Computed values

ErNiO3 perovskite (space group P21/c) | r²SCAN+U | effective density of valence states at 300 K 2e+19 per cm³ | distance to the next valence band of its spin 0.00 eV | distance to the valence top of the other spin 0.78 eV
Ti3CuC (space group Cmcm) | r²SCAN | reflectance (450 nm) 40 % | reflectance (550 nm) 44 % | reflectance (633 nm) 50 % | reflectance (650 nm) 52 %
double perovskite Sr2SmSbO6 | r²SCAN | electrons per atom (filled shells, Sm 5d) 1.3 | band centre from the valence band top (filled shells, Sm 5d) -2.13 eV | electrons per atom (filled shells, Sb 5s) 0.7 | band centre from the valence band top (filled shells, Sb 5s) -6.95 eV | electrons per atom (filled shells, Sb 5p) 1.1 | band centre from the valence band top (filled shells, Sb 5p) -3.76 eV
BaNi3Ag2 (space group P6/mmm) | r²SCAN | mean Bader basin volume (Ba) 23.4 Å³ | mean Bader basin volume (Ni) 15.8 Å³ | mean Bader basin volume (Ag) 18.1 Å³
cubic Laves phase NpNi2 | r²SCAN | shear modulus 50.9 GPa | Young's modulus 135 GPa | Poisson ratio 0.33 | density 13.2 g/cm³ | hydrostatic bulk modulus 131 GPa | universal anisotropy index 0.02
SrZnGa (space group C2/m) | r²SCAN | formation energy -0.42 eV/atom
V6Mn5Ni (space group Immm) | r²SCAN | states at the Fermi level per eV per atom of its element (V 3d) 0.53 | states at the Fermi level per eV per atom of its element (Mn 3d) 0.44 | states at the Fermi level per eV per atom of its element (Ni 3d) 0.65
Ba3Pd8Bi (space group R3m) | r²SCAN | mean interband ε2 from 800 to 2500 nm 24
Mg2Cu2In (space group C2/m) | r²SCAN | computed band gap 0.00 eV
AgTaO3 (space group R-3c) | r²SCAN | distance to the next valence band 0.00 eV
Ba2Mg3Bi4 (space group Cmce) | r²SCAN+rVV10 | states at the Fermi level 0.24 per eV per atom
Pd7Pt3Cu2 (space group P2/m) | r²SCAN | magnetisation 0.11 T | spin polarisation at Fermi level -27 %
BaAgGa2Sn (space group Imm2) | r²SCAN | interband ε2 (0.5 eV) 74 | interband ε2 (0.75 eV) 39 | interband ε2 (1 eV) 27 | interband ε2 (1.25 eV) 17 | interband ε2 (1.5 eV) 20 | interband ε2 (2 eV) 16
RbGaPo2 (space group I4/mcm) | r²SCAN+rVV10 shifted to the HSE06 gap | computed onset above band gap 0.94 eV | onset of direct absorption at 10 per μm 2.27 eV | direct absorption at 589 nm 2.9 per μm | efficiency of an ideal solar cell 0.5 μm thick by direct absorption 10.4 %
K3LaBi2S6 (space group C2/m) | r²SCAN shifted to the HSE06 gap with spin–orbit coupling | refractive index at 589 nm (perpendicular to the ab plane) 2.67 | refractive index at 589 nm (along b) 3.04 | refractive index at 589 nm (along a) 3.04
Na4Ce3PaTe8 (space group R-3m) | r²SCAN+rVV10 | electrons per atom (filled shells, Ce 5d) 1.8 | electrons per atom (filled shells, Ce 4f) 1.3 | band centre from the Fermi level (filled shells, Ce 4f) -0.89 eV | electrons per atom (filled shells, Pa 6d) 2.2 | electrons per atom (filled shells, Pa 5f) 2.0 | band centre from the Fermi level (filled shells, Pa 5f) -0.58 eV
lead barysilite (Pb3Si2O7) | r²SCAN | electron density of states mass 1.4 m_e | effective density of conduction states at 300 K 4.2e+19 per cm³ | distance to the next conduction band 0.14 eV | hole mass 2.0 m_e | hole density of states mass 2.0 m_e | effective density of valence states at 300 K 7e+19 per cm³
Ba3CrSn2O9 (space group C2/m) | r²SCAN+U | electron effective mass 4.20 m_e
ordered LiBr0.8Cl0.2 (space group P3m1) | r²SCAN | electrons per atom (filled shells, Br 4p) 5.8 | band centre from the valence band top (filled shells, Br 4p) -1.02 eV | electrons per atom (filled shells, Cl 3p) 5.8 | band centre from the valence band top (filled shells, Cl 3p) -1.69 eV
CaCo3Ga2 (space group P6/mmm) | r²SCAN | interband ε2 (3 eV) 12 | interband ε2 (5 eV) 7.2
Cu2FeO4 (space group Pm) | r²SCAN+U | mean Bader charge (Cu) 1.31 e | mean Bader charge (Fe) 1.93 e | mean Bader charge (O) -1.14 e
CsK2P2 (space group C2/m) | r²SCAN+rVV10 | volume 30.7 Å³/atom
Sr2MgGa4Sn3 (space group P-4m2) | r²SCAN | wavelength (dip in reflectance) 490 nm | reflectance (dip in reflectance) 58 %
Sr2GaSbSe5 (space group Cmc21) | r²SCAN+rVV10 | nearest neighbours (Ga–Se) 2.37 Å | nearest neighbours (Sb–Se) 2.64 Å | nearest neighbours (Sr–Se) 3.10 Å